With ωB97M-V//ωB97X-D3(BJ), we obtain for the gas-phase dissociation CoI(CO)3⁺ → CoI(CO)2 + CO⁺ (remark: not checked against measurements; a ground state's spin is unsure) a dissociation energy at 0 K of 6.79 eV. With ωB97M-V//ωB97X-D3(BJ), we obtain for the gas-phase dissociation WOF4(NHMe2)⁻ → WOF3(NHMe2)⁻ + F (remark: not checked against measurements; a ground state's spin is unsure) a dissociation energy at 0 K of 5.98 eV. With ωB97M-V//ωB97X-D3(BJ), we obtain for the dissociation of CoFCl2⁻ into CoFCl and Cl⁻ in the gas phase (remark: not checked against measurements) a dissociation energy at 0 K of 2.66 eV. With ωB97M-V//ωB97X-D3(BJ), we obtain for the gas-phase dissociation Mo(PhEt)(CO)3⁻ → Mo(CO)3⁻ + PhEt (PhEt: ethylbenzene) (remark: not checked against measurements) a dissociation energy at 0 K of 1.92 eV. Calculations on the gas-phase dissociation NbEtCl4⁻ → NbEtCl3 + Cl⁻ with ωB97M-V//ωB97X-D3(BJ) (remark: not checked against measurements) yield a dissociation energy at 0 K of 2.38 eV. With ωB97M-V//ωB97X-D3(BJ), we obtain for the gas-phase Cl-loss channel [RhCl(CO)]⁺ → [Rh(CO)]⁺ + Cl (remark: not checked against measurements) a dissociation energy at 0 K of 1.86 eV. With ωB97M-V//ωB97X-D3(BJ), we obtain for the gas-phase dissociation AsMe2(NCO)⁻ (in loosely held pieces) → AsMe(NCO)⁻ + CH3 (remark: not checked against measurements) a dissociation energy at 0 K of 1.76 eV. With ωB97M-V//ωB97X-D3(BJ), we obtain for the gas-phase dissociation SiMe3(OPh)⁺ → SiMe3⁺ + OPh (remark: not checked against measurements) a dissociation energy at 0 K of 2.60 eV. With ωB97M-V//ωB97X-D3(BJ), we obtain for the gas-phase dissociation InBr3(PMe3)⁺ (in loosely held pieces) → InBr3 + PMe3⁺ (remark: not checked against measurements) a dissociation energy at 0 K of 0.46 eV. With ωB97M-V//ωB97X-D3(BJ), we obtain for the dissociation of SnCl3(NSi2H6)⁺ into SnCl3⁺ and NSi2H6 in the gas phase (remark: not checked against measurements; the ion is at best metastable) a dissociation energy at 0 K of 2.64 eV. With ωB97M-V//ωB97X-D3(BJ), we obtain for the gas-phase dissociation InH3(PMe3)⁻ (in loosely held pieces) → InH3⁻ + PMe3 (remark: not checked against measurements; the ion is at best metastable; a dipole-bound anion wouldn't show in this basis) a dissociation energy at 0 K of 0.26 eV. Calculations on the dissociation of SiF2(NH2)⁻ into SiF(NH2) and F⁻ in the gas phase with ωB97M-V//ωB97X-D3(BJ) (remark: not checked against measurements) yield a dissociation energy at 0 K of 2.83 eV. Calculations on the reaction Ir(OH)2⁺(g) → Ir(OH)(g) + OH⁺(g) with ωB97M-V//ωB97X-D3(BJ) (remark: not checked against measurements) yield a dissociation energy at 0 K of 8.26 eV. Calculations on the dissociation of LaCl2(SH)⁻ into LaCl(SH) and Cl⁻ in the gas phase with ωB97M-V//ωB97X-D3(BJ) (remark: not checked against measurements) yield a dissociation energy at 0 K of 3.15 eV. With ωB97M-V//ωB97X-D3(BJ), we obtain for the gas-phase dissociation IrBr4⁺ → IrBr3⁺ + Br (remark: not checked against measurements; a ground state's spin is unsure) a dissociation energy at 0 K of 2.05 eV. Calculations on the gas-phase dissociation W(CO)5(CNMe)⁺ → W(CO)5 + CNMe⁺ (CNMe: methyl isocyanide) with ωB97M-V//ωB97X-D3(BJ) (remark: not checked against measurements; far from the other functionals) yield a dissociation energy at 0 K of 6.33 eV. With ωB97M-V//ωB97X-D3(BJ), we obtain for the gas-phase dissociation Hf(SMe)4⁺ → Hf(SMe)3⁺ (rearranged) + SMe (remark: not checked against measurements) a dissociation energy at 0 K of 1.90 eV. Calculations on the gas-phase dissociation AsH2(OMe)⁺ → AsH2⁺ + OCH3 with ωB97M-V//ωB97X-D3(BJ) (remark: not checked against measurements) yield a dissociation energy at 0 K of 2.91 eV. Calculations on the gas-phase dissociation AlPhCl⁻ → AlPh⁻ + Cl with ωB97M-V//ωB97X-D3(BJ) (remark: not checked against measurements) yield a dissociation energy at 0 K of 5.22 eV. With ωB97M-V//ωB97X-D3(BJ), we obtain for the gas-phase dissociation C5F12⁻ (much stretched) → n-C4F9 + CF3⁻ (parent molecule: perfluoropentane) (remark: not checked against measurements) a dissociation energy at 0 K of 2.27 eV. With ωB97M-V//ωB97X-D3(BJ), we obtain for the gas-phase dissociation ZrCp2Cl⁺ → ZrCp2 + Cl⁺ (remark: not checked against measurements) a dissociation energy at 0 K of 12.15 eV. Calculations on the reaction SiF3(SH)⁺(g) → SiF3(g) + SH⁺(g) with ωB97M-V//ωB97X-D3(BJ) (remark: not checked against measurements) yield a dissociation energy at 0 K of 3.95 eV. With ωB97M-V//ωB97X-D3(BJ), we obtain for the gas-phase dissociation ZrCpCl2⁺ → ZrCl2⁺ + Cp (remark: not checked against measurements) a dissociation energy at 0 K of 5.09 eV. With ωB97M-V//ωB97X-D3(BJ), we obtain for the gas-phase dissociation HfMeCl⁻ → HfCl + CH3⁻ (remark: not checked against measurements) a dissociation energy at 0 K of 3.82 eV.